When a substitutional Sc impurity at the Al site neighboring a N vacancy defect in wurtzite AlN in P63mc, no. 186 (charge 0, spin 1/2, about Cs symmetry, nucleus: N with 4 Al at 1.87 to 1.89 Å, 3.62 Å from the atom with the most spin, mean of 2 alike) is calculated with HSE06, the net p spin on the atom (in its PAW sphere) is 0.029 electrons. We ran HSE06 on a substitutional C impurity at the O site neighboring a substitutional La impurity at the Hf site in ordered Hf0.5Zr0.5O2 in Pc, no. 7 (polar orthorhombic phase, Hf and Zr in alternate (001) planes, charge 0, spin 1/2, on the O site with 2 Hf and 2 Zr at a mean 2.19 Å, about C1 symmetry, nucleus: O with 1 C at 1.40 Å, 1 Hf at 2.30 Å and 2 Zr at 2.30 Å, 1.4 Å from the atom with the most spin) (remark: this charge is never the stable one) and found that its net p spin on the atom (in its PAW sphere) is 0.100 electrons. We ran HSE06 on a substitutional P impurity at the Si site neighboring antisite Si on the Hf sublattice in hafnon (HfSiO4) (charge 0, spin 1/2, about C1 symmetry, nucleus: O with 1 Si at 1.59 Å and 1 Hf at 2.09 Å, 2.69 Å from the atom with the most spin) and found that its net p spin on the atom (in its PAW sphere) is 0.023 electrons. When a substitutional Cl impurity at the O site neighboring a substitutional Ge impurity at the Zr site in monoclinic ZrO2 in P21/c, no. 14 (charge 0, spin 1/2, on the O site with 3 Zr at a mean 2.09 Å, about C1 symmetry, nucleus: O with 1 Ge at 1.99 Å and 2 Zr at 2.09 Å, 1.99 Å from the atom with the most spin) is calculated with HSE06 (remark: this charge is never the stable one), the net p spin on the atom (in its PAW sphere) is 0.039 electrons.